rev-vdW-DF2 predicts that Sc in place of one Ni atom 4.0 Å below the Ni/Si-terminated NiSi(111) surface (axes b < a < c) (remark: this method missed its lab check on pure metals; metastable, as a structure with a displaced host atom lies lower) has a formation energy of substitutional Sc on the Ni site, referenced to solid Sc and ferromagnetic solid Ni of 1.72 eV.